Calculated properties

Crystal  Method  Remark  Result
Y2C(0001)/cubic ZrO2(111) stack  r2SCAN+rVV10  this method failed a lab check: work of separation  work per unit area to separate the interface into two free surfaces 1.86 J/m^2
PdHg(101)/ZrMo2O8(20-1) stack  r2SCAN+rVV10  this method failed a lab check: work of separation  work per unit area to separate the interface into two free surfaces 0.52 J/m^2
P63/mmc YCuO2(10-10) on C2/m Gd3BiO3(001)  r2SCAN+rVV10  -  work per unit area to separate the interface into two free surfaces 1.04 J/m^2; closest atomic contact across the interface 2.22 Å; interface dipole Δ 0.93 eV
F-43m BP(110) on P63mc BeO(11-20)  r2SCAN+rVV10  -  work per unit area to separate the interface into two free surfaces 0.29 J/m^2; closest atomic contact across the interface 2.99 Å; interface dipole Δ -0.01 eV
TiGe2(001)/CaSe(100) stack  r2SCAN+rVV10  this method failed a lab check: work of separation  work per unit area to separate the interface into two free surfaces 0.88 J/m^2
InGaN2(100) [wurtzite (11-20)]/Ca3WO6(001) stack  r2SCAN+rVV10  -  work per unit area to separate the interface into two free surfaces 2.35 J/m^2; closest atomic contact across the interface 2.12 Å; interface dipole Δ 1.96 eV
Ag(111) on SnO(001) (litharge structure)  r2SCAN+rVV10  this method failed a lab check: a work of adhesion's change between two substrates  reversible work per unit area to separate the interface into two free surfaces 0.82 J/m^2; metal–substrate work of adhesion Wa (not exceeding 2σ_metal) 0.82 J/m^2; contact angle (CA) 110 °
GdScO3(110)/HfSe2(0001) stack  r2SCAN+rVV10  -  work per unit area to separate the interface into two free surfaces 0.34 J/m^2; closest atomic contact across the interface 2.91 Å; interface dipole Δ -0.17 eV